Boltzmann equation in r2SCAN gives RbMoSbO6 (Ima2) a share of the lattice thermal conductivity that is tunnelling between modes at 300 K by the Boltzmann equation in r2SCAN of 20.61 %, a ratio of the best direction's lattice thermal conductivity to the worst's at 300 K by the Boltzmann equation in r2SCAN of 1.42, a lattice thermal conductivity in its worst direction at 300 K by the Boltzmann equation in r2SCAN of 1.71 W/(m K), a mean width of the phonons, as a share of their frequency, at 300 K by the Boltzmann equation in r2SCAN of 2.46 % and a mean lattice thermal conductivity at 300 K by the Boltzmann equation in r2SCAN of 2.03 W/(m K).
Boltzmann equation in r2SCAN predicts that ordered In0.5Ga0.5As0.5P0.5 (R3m) has a share of the lattice thermal conductivity that is tunnelling between modes at 300 K by the Boltzmann equation in r2SCAN of 0.00 %, a ratio of the best direction's lattice thermal conductivity to the worst's at 300 K by the Boltzmann equation in r2SCAN of 1.03, a lattice thermal conductivity in its worst direction at 300 K by the Boltzmann equation in r2SCAN of 21.10 W/(m K), a mean width of the phonons, as a share of their frequency, at 300 K by the Boltzmann equation in r2SCAN of 1.00 % and a mean lattice thermal conductivity in r2SCAN at 300 K of 21.5 W/(m K).
Boltzmann equation in r2SCAN predicts that Li2GeO3 (Cmc2_1) has a share of the lattice thermal conductivity that is tunnelling between modes at 300 K by the Boltzmann equation in r2SCAN of 2.65 %, a ratio of the best direction's lattice thermal conductivity to the worst's at 300 K by the Boltzmann equation in r2SCAN of 1.74, a lattice thermal conductivity in its worst direction at 300 K by the Boltzmann equation in r2SCAN of 9.86 W/(m K), a mean width of the phonons, as a share of their frequency, at 300 K by the Boltzmann equation in r2SCAN of 1.45 % and a mean lattice thermal conductivity in r2SCAN at 300 K of 13.0 W/(m K).
Boltzmann equation in r2SCAN gives Ge(TeO3)2 (P2_1/c) a share of the lattice thermal conductivity that is tunnelling between modes at 300 K by the Boltzmann equation in r2SCAN of 2.77 %, a ratio of the best direction's lattice thermal conductivity to the worst's at 300 K by the Boltzmann equation in r2SCAN of 2.48, a lattice thermal conductivity in its worst direction at 300 K by the Boltzmann equation in r2SCAN of 4.57 W/(m K), a mean width of the phonons, as a share of their frequency, at 300 K by the Boltzmann equation in r2SCAN of 1.30 % and a mean lattice thermal conductivity in r2SCAN at 300 K of 7.38 W/(m K).
Boltzmann equation in r2SCAN predicts that CaMgB2O5 (P21/c) has a share of the lattice thermal conductivity that is tunnelling between modes at 300 K by the Boltzmann equation in r2SCAN of 13.78 %, a mean width of the phonons, as a share of their frequency, at 300 K by the Boltzmann equation in r2SCAN of 1.43 % and a mean lattice thermal conductivity in r2SCAN at 300 K of 4.89 W/(m K).
Boltzmann equation in r2SCAN gives La4O4Se3 (Amm2) a share of the lattice thermal conductivity that is tunnelling between modes at 300 K by the Boltzmann equation in r2SCAN of 4.76 %, a ratio of the best direction's lattice thermal conductivity to the worst's at 300 K by the Boltzmann equation in r2SCAN of 2.10, a lattice thermal conductivity in its worst direction at 300 K by the Boltzmann equation in r2SCAN of 2.75 W/(m K), a mean width of the phonons, as a share of their frequency, in r2SCAN at 300 K of 1.8 % and a mean lattice thermal conductivity in r2SCAN at 300 K of 4.36 W/(m K).
Boltzmann equation in r2SCAN predicts that wurtzite-stannite Cu2HgSiSe4 has a share of the lattice thermal conductivity that is tunnelling between modes at 300 K by the Boltzmann equation in r2SCAN of 9.42 %, a ratio of the lattice thermal conductivity in r2SCAN at 300 K in the best direction to that in the worst of 1.37, a lattice thermal conductivity in r2SCAN at 300 K in the worst direction of 1.04 W/(m K), a mean width of the phonons, as a share of their frequency, in r2SCAN at 300 K of 4.2 % and a mean lattice thermal conductivity at 300 K by the Boltzmann equation in r2SCAN of 1.22 W/(m K).
Boltzmann equation in r2SCAN+rVV10 gives Cu2InAlTe4 (I-4) a share of the lattice thermal conductivity that is tunnelling between modes at 300 K by the Boltzmann equation in r2SCAN of 1.00 %, a ratio of the best direction's lattice thermal conductivity to the worst's at 300 K by the Boltzmann equation in r2SCAN of 1.08, a lattice thermal conductivity in its worst direction at 300 K by the Boltzmann equation in r2SCAN of 7.85 W/(m K), a mean width of the phonons, as a share of their frequency, at 300 K by the Boltzmann equation in r2SCAN of 1.20 % and a mean lattice thermal conductivity in r2SCAN with dispersion forces at 300 K of 8.28 W/(m K).
Boltzmann equation in r2SCAN gives Li2ZnGeO4 (Pc) a share of the lattice thermal conductivity that is tunnelling between modes at 300 K by the Boltzmann equation in r2SCAN of 2.00 %, a ratio of the best direction's lattice thermal conductivity to the worst's at 300 K by the Boltzmann equation in r2SCAN of 1.23, a lattice thermal conductivity in its worst direction at 300 K by the Boltzmann equation in r2SCAN of 12.38 W/(m K), a mean width of the phonons, as a share of their frequency, at 300 K by the Boltzmann equation in r2SCAN of 1.10 % and a mean lattice thermal conductivity in r2SCAN at 300 K of 13.6 W/(m K).
Boltzmann equation in r2SCAN+rVV10 gives ordered AgInTe1.5S0.5 (C2) a share of the lattice thermal conductivity that is tunnelling between modes at 300 K by the Boltzmann equation in r2SCAN of 11.11 %, a ratio of the best direction's lattice thermal conductivity to the worst's at 300 K by the Boltzmann equation in r2SCAN of 1.33, a lattice thermal conductivity in its worst direction at 300 K by the Boltzmann equation in r2SCAN of 0.66 W/(m K), a mean width of the phonons, as a share of their frequency, at 300 K by the Boltzmann equation in r2SCAN of 5.82 % and a mean lattice thermal conductivity at 300 K by the Boltzmann equation in r2SCAN of 0.80 W/(m K).
Boltzmann equation in r2SCAN predicts that Li2MgSi (P-43m) has a share of the lattice thermal conductivity that is tunnelling between modes at 300 K by the Boltzmann equation in r2SCAN of 21.95 %, a ratio of the best direction's lattice thermal conductivity to the worst's at 300 K by the Boltzmann equation in r2SCAN of 1.00, a lattice thermal conductivity in its worst direction at 300 K by the Boltzmann equation in r2SCAN of 3.50 W/(m K), a mean width of the phonons, as a share of their frequency, in r2SCAN at 300 K of 4.1 % and a mean lattice thermal conductivity in r2SCAN at 300 K of 3.5 W/(m K).
Boltzmann equation in r2SCAN gives Ba3AlAs3 (Cmce) a share of the lattice thermal conductivity that is tunnelling between modes at 300 K by the Boltzmann equation in r2SCAN of 15.49 %, a ratio of the best direction's lattice thermal conductivity to the worst's at 300 K by the Boltzmann equation in r2SCAN of 1.11, a lattice thermal conductivity in its worst direction at 300 K by the Boltzmann equation in r2SCAN of 0.98 W/(m K), a mean width of the phonons, as a share of their frequency, at 300 K by the Boltzmann equation in r2SCAN of 2.38 % and a mean lattice thermal conductivity in r2SCAN at 300 K of 1.04 W/(m K).
Boltzmann equation in r2SCAN predicts that Y2WO6 (P2/c) has a share of the lattice thermal conductivity that is tunnelling between modes at 300 K by the Boltzmann equation in r2SCAN of 11.27 %, a ratio of the best direction's lattice thermal conductivity to the worst's at 300 K by the Boltzmann equation in r2SCAN of 1.39, a lattice thermal conductivity in its worst direction at 300 K by the Boltzmann equation in r2SCAN of 4.10 W/(m K), a mean width of the phonons, as a share of their frequency, in r2SCAN at 300 K of 1.9 % and a mean lattice thermal conductivity at 300 K by the Boltzmann equation in r2SCAN of 4.73 W/(m K).
Boltzmann equation in r2SCAN+rVV10 predicts that MgCdBe2Se4 (I-42m) has a share of the lattice thermal conductivity that is tunnelling between modes at 300 K by the Boltzmann equation in r2SCAN of 0.88 %, a ratio of the lattice thermal conductivity in r2SCAN with dispersion forces at 300 K in the best direction to that in the worst of 1.38, a lattice thermal conductivity in r2SCAN with dispersion forces at 300 K in the worst direction of 7.30 W/(m K), a mean width of the phonons, as a share of their frequency, in r2SCAN with dispersion forces at 300 K of 1.0 % and a mean lattice thermal conductivity at 300 K by the Boltzmann equation in r2SCAN of 9.16 W/(m K).
Boltzmann equation in r2SCAN predicts that zinc-blende MgSe (F-43m) has a share of the lattice thermal conductivity that is tunnelling between modes at 300 K by the Boltzmann equation in r2SCAN of 0.65 %, a ratio of the best direction's lattice thermal conductivity to the worst's at 300 K by the Boltzmann equation in r2SCAN of 1.00, a lattice thermal conductivity in r2SCAN at 300 K in the worst direction of 26.9 W/(m K), a mean width of the phonons, as a share of their frequency, at 300 K by the Boltzmann equation in r2SCAN of 0.75 % and a mean lattice thermal conductivity at 300 K by the Boltzmann equation in r2SCAN of 26.86 W/(m K).
Boltzmann equation in r2SCAN predicts that ferroelectric orthorhombic ZrO2 has a share of the lattice thermal conductivity that is tunnelling between modes at 300 K by the Boltzmann equation in r2SCAN of 5.63 %, a ratio of the best direction's lattice thermal conductivity to the worst's at 300 K by the Boltzmann equation in r2SCAN of 1.25, a lattice thermal conductivity in its worst direction at 300 K by the Boltzmann equation in r2SCAN of 7.78 W/(m K), a mean width of the phonons, as a share of their frequency, at 300 K by the Boltzmann equation in r2SCAN of 1.87 %, a mean lattice thermal conductivity at 300 K by the Boltzmann equation in r2SCAN of 8.57 W/(m K) and a mean lattice thermal conductivity in r2SCAN at 300 K in grains of 20 nm of 4.09 W/(m K). In the lab, ZrO2 (phase not stated) shows a thermal conductivity of 2 W/(m K) (ceramic, stabilised).
Boltzmann equation in r2SCAN predicts that scheelite-type YVO4 (I4_1/a) has a share of the lattice thermal conductivity that is tunnelling between modes at 300 K by the Boltzmann equation in r2SCAN of 5.34 %, a ratio of the best direction's lattice thermal conductivity to the worst's at 300 K by the Boltzmann equation in r2SCAN of 1.24, a lattice thermal conductivity in its worst direction at 300 K by the Boltzmann equation in r2SCAN of 6.44 W/(m K), a mean width of the phonons, as a share of their frequency, at 300 K by the Boltzmann equation in r2SCAN of 1.56 %, a mean lattice thermal conductivity at 300 K by the Boltzmann equation in r2SCAN of 7.48 W/(m K) and a mean lattice thermal conductivity in r2SCAN at 300 K in grains of 20 nm of 3.75 W/(m K). In experiments on YVO4 (I41/amd), the thermal conductivity is 9.5 W/(m K) (single crystal, along c, undoped, approximate literature average).
Boltzmann equation in r2SCAN predicts that thortveitite-type In2Si2O7 has a share of the lattice thermal conductivity that is tunnelling between modes at 300 K by the Boltzmann equation in r2SCAN of 2.78 %, a ratio of the best direction's lattice thermal conductivity to the worst's at 300 K by the Boltzmann equation in r2SCAN of 1.39, a lattice thermal conductivity in r2SCAN at 300 K in the worst direction of 7.80 W/(m K), a mean width of the phonons, as a share of their frequency, at 300 K by the Boltzmann equation in r2SCAN of 1.65 % and a mean lattice thermal conductivity at 300 K by the Boltzmann equation in r2SCAN of 9.29 W/(m K).
Boltzmann equation in r2SCAN predicts that Bi2Mg4O9 (P-3c1) has a share of the lattice thermal conductivity that is tunnelling between modes at 300 K by the Boltzmann equation in r2SCAN of 4.81 %, a ratio of the best direction's lattice thermal conductivity to the worst's at 300 K by the Boltzmann equation in r2SCAN of 1.21, a lattice thermal conductivity in its worst direction at 300 K by the Boltzmann equation in r2SCAN of 7.49 W/(m K), a mean width of the phonons, as a share of their frequency, at 300 K by the Boltzmann equation in r2SCAN of 1.33 % and a mean lattice thermal conductivity at 300 K by the Boltzmann equation in r2SCAN of 8.01 W/(m K).
Boltzmann equation in r2SCAN+rVV10 predicts that Ca2TeS (R3m) has a share of the lattice thermal conductivity that is tunnelling between modes at 300 K by the Boltzmann equation in r2SCAN of 2.42 %, a ratio of the best direction's lattice thermal conductivity to the worst's at 300 K by the Boltzmann equation in r2SCAN of 2.96, a lattice thermal conductivity in its worst direction at 300 K by the Boltzmann equation in r2SCAN of 1.25 W/(m K), a mean width of the phonons, as a share of their frequency, at 300 K by the Boltzmann equation in r2SCAN of 2.21 %, a mean lattice thermal conductivity at 300 K by the Boltzmann equation in r2SCAN of 2.88 W/(m K) and a mean lattice thermal conductivity in r2SCAN with dispersion forces at 300 K in grains of 20 nm of 1.82 W/(m K).
Boltzmann equation in r2SCAN gives CuMnGaS3 (Cm) a share of the lattice thermal conductivity that is tunnelling between modes at 300 K by the Boltzmann equation in r2SCAN of 2.00 % and a mean width of the phonons, as a share of their frequency, at 300 K by the Boltzmann equation in r2SCAN of 2.50 %.
Boltzmann equation in r2SCAN+rVV10 predicts that RuAsP (P2/m) has a share of the lattice thermal conductivity that is tunnelling between modes at 300 K by the Boltzmann equation in r2SCAN of 0.00 %, a ratio of the best direction's lattice thermal conductivity to the worst's at 300 K by the Boltzmann equation in r2SCAN of 1.69, a lattice thermal conductivity in its worst direction at 300 K by the Boltzmann equation in r2SCAN of 21.75 W/(m K), a mean width of the phonons, as a share of their frequency, at 300 K by the Boltzmann equation in r2SCAN of 0.40 % and a mean lattice thermal conductivity in r2SCAN with dispersion forces at 300 K of 29.91 W/(m K).
Boltzmann equation in r2SCAN+rVV10 gives ZrSnTe4 (Cmc21) a share of the lattice thermal conductivity that is tunnelling between modes at 300 K by the Boltzmann equation in r2SCAN of 2.00 %, a ratio of the lattice thermal conductivity in r2SCAN with dispersion forces at 300 K in the best direction to that in the worst of 7.2, a lattice thermal conductivity in its worst direction at 300 K by the Boltzmann equation in r2SCAN of 0.83 W/(m K) and a mean width of the phonons, as a share of their frequency, in r2SCAN with dispersion forces at 300 K of 1.7 %.
Boltzmann equation in r2SCAN predicts that La2Si3O9 (P6_3/m) has a share of the lattice thermal conductivity that is tunnelling between modes at 300 K by the Boltzmann equation in r2SCAN of 11.10 %, a ratio of the best direction's lattice thermal conductivity to the worst's at 300 K by the Boltzmann equation in r2SCAN of 1.11, a lattice thermal conductivity in its worst direction at 300 K by the Boltzmann equation in r2SCAN of 2.80 W/(m K), a mean width of the phonons, as a share of their frequency, at 300 K by the Boltzmann equation in r2SCAN of 1.96 % and a mean lattice thermal conductivity in r2SCAN at 300 K of 3.02 W/(m K).